Within r2SCAN+rVV10, tricarbonyl(trimethylenemethane)ruthenium adsorbed on hydroxylated m-ZrO$_{2}$(-111) with 4.5 bridging OH/nm² (A = 1.33 nm² per cell) is found to have a shortest adsorbate–surface O–Zr distance (O of the adsorbate, Zr of the surface) of 2.66 Å and a net charge of the adsorbed molecule by Bader charge analysis of -0.01 e.